{"formula": "one Si atom on free-standing monolayer h-BN with a single N vacancy", "case": "the relaxed defect's two sides differ, and one is called the upper", "xc": "RPBE-D3(0) on r2SCAN+rVV10 geometries", "remark": "r2SCAN+rVV10 missed the one such barrier measured; partly strain, at r2SCAN+rVV10's lattice constant", "E(TS) − E(sheet) − E(free atom) for passage through the sheet [eV]": -1.47, "energy relative to an adatom on the pristine sheet (at the transition state for passing through) [eV]": -0.81}
{"formula": "SrPd2Bi2", "sg": "P21/m", "case": "structure optimized with r2SCAN, axes chosen so that c > a > b", "xc": "HSE06 + Boltzmann transport with a constant mean free path", "remark": "the same calculation in r2SCAN missed its lab check; without dispersion, so weakly bound layers or chains may lie too far apart; a component's sign depends on the scattering that is assumed; so anisotropic that a polycrystal's value can lie far from the mean", "directionally averaged low-field Hall coefficient R0 at T = 295 K [×10⁻¹⁰ m³/C]": 1.06}
{"formula": "O vacancy with 2 added H atoms near the amorphous HfO2/amorphous InGaZnO4 interface", "case": "5.7 Å deep in a-HfO2, measured from interface 1", "xc": "r2SCAN", "remark": "one site in one model; a lower structure may be missing; the passivant doesn't stay bonded at the defect; includes a wider rearrangement of the stack; not checked against measurements", "total binding energy with respect to 2 isolated H atoms (positive = stable), Fermi level at the a-InGaZnO4 valence band edge [eV]": 9.56, "total detachment energy of 2 H to free atoms, Fermi level at midgap of amorphous InGaZnO4 [eV]": 8.05, "passivation energy gain relative to 2 free H atoms (positive = bound), for the Fermi level at EC in a-InGaZnO4 [eV]": 6.54}
{"formula": "β-Ga2O3", "sg": "C2/m", "case": "Ag on Ga's site, on the Ga site with 6 O neighbours at a mean 2.00 Å, net spin 1 μB at charge -1 and 0 μB at charge -2", "xc": "HISS", "remark": "such barriers missed their lab check, and real ones can be far lower", "Eb,n (classical, CC diagram, q = -1 before capture) [eV]": 0.00, "Marcus barrier for conduction-band electron capture by the -1 charge state [eV]": 0.00}
{"formula": "the aqueous cleavage of the Si-O bond of Si(OH)3-OH by HCl", "case": "3 further explicit waters, etchant at 1 mol/L, its parts already together, associative path", "xc": "PBE0-D3(BJ)/SMD//B3LYP-D4", "remark": "this method missed its lab check", "Gibbs free energy of the reactant complex relative to the separated reactants at 25 °C [kJ/mol]": 8.8, "G_rel of the 1st TS (Si–Cl formation with 2-fold H transfer, 25 °C, separated reactants as reference) [kJ/mol]": 58.3, "ΔG(separated reactants → intermediate adduct) at 25 °C [kJ/mol]": 57.4, "Gibbs free energy change ΔG on going from the separated reactants to the second TS (Si–O scission) at 25 °C [kJ/mol]": 78.8, "free energy of the product complex with respect to the isolated reactants at 25 °C [kJ/mol]": 38.3}
{"formula": "electron-induced heterolytic cleavage SiF2I → SiF2⁺ + I⁻ in the gas phase", "xc": "ωB97M-V//ωB97X-D3(BJ)", "remark": "not checked against measurements", "thermodynamic threshold (T = 0 K) [eV]": 8.78}
{"formula": "amorphous InGaZnO_x (In/Ga/Zn molar ratio 4/2/3)", "case": "Zn atom (bonded to 5 O; 2.55 Å from the defect) at interstitial H (charge -1; as a hydroxyl; nearest metals Zn at 2.3 Å, Zn at 2.5 Å, Zn at 2.7 Å, In at 2.7 Å and In at 2.8 Å)", "xc": "LAK on r2SCAN geometries", "remark": "such values missed their lab check; a learned potential made the glass; it may ionize in a larger cell; metals trap two of the electrons, and in HSE06 such forms are almost never as stable as charge +1", "C_Q(⁶⁷Zn) [MHz]": 39.4}
{"formula": "oxygen vacancy with incorporated fluorine near the interface between amorphous Al2O3 and the amorphous In3GaZn2O8 beneath it", "case": "0.4 Å deep in a-Al2O3, measured from interface 1", "xc": "HSE06", "remark": "one site in one model; a lower structure may be missing; not checked against measurements", "ΔE of the passivation reaction with F2 molecules as reference, EF = midgap of a-In3GaZn2O8 (ΔE < 0 exothermic) [eV]": -2.69, "energy of reaction for passivation from HF with 1/2 H2 given off, Fermi energy at midgap of amorphous In3GaZn2O8 (negative = exothermic) [eV]": 0.21}
{"formula": "bare W(110) slab", "case": "reaction HfI4 → HfI3* + I* at a full inhibitor layer of pyridine (bound by pyridine → C5H4N* + ½ H2; 4.7 per nm²), 1.48 nm² supercell", "xc": "r2SCAN+rVV10", "remark": "not checked against measurements; the inhibitors move aside, over an unknown barrier", "reaction energy from the separated reactants to the adsorbed products [eV]": 0.04}
{"formula": "Pd2Al3", "sg": "P-3m1", "case": "Vac_Pd center", "xc": "PBEsol + defect scattering theory", "remark": "not checked against measurements", "average residual resistivity per at.% over crystal directions, dilute limit [μΩ cm per at.%]": 7.44}
{"formula": "aqueous oxidation of the Si-C bond of SiF3-CH3 (a cluster model of a low-k organosilicate) by HO2⁻", "case": "microsolvated by 3 additional H2O, c(etchant) = 1 mol/L, oxidation in multiple steps", "xc": "r2SCAN-D4/SMD//B3LYP-D4", "remark": "this method missed its lab check; no saddle was found, so a constrained structure stands in for it; in ωB97M-V/SMD it lies below a neighboring minimum, so is no barrier from that side; a structure keeps a stray imaginary mode", "Gibbs energy of activation Δ‡G for TS1 measured from the isolated reactants (formation of the Si-O bond, 25 °C) [kJ/mol]": 19.1}
{"formula": "amorphous InGaO_x (In/Ga = 3/1)", "case": "O atom (bonded to 3 In and 1 Ga; 3.90 Å from the defect) at interstitial H (charge -1; as H on metal; nearest metals Ga at 1.5 Å, Ga at 3.0 Å, In at 3.0 Å, Ga at 3.1 Å and Ga at 3.2 Å)", "xc": "HSE06 on r2SCAN geometries", "remark": "such values missed their lab check; a learned potential made the glass; usually not the lowest form at this charge", "¹⁷O quadrupole coupling C_Q (eQV_zz/h) [MHz]": 1.84}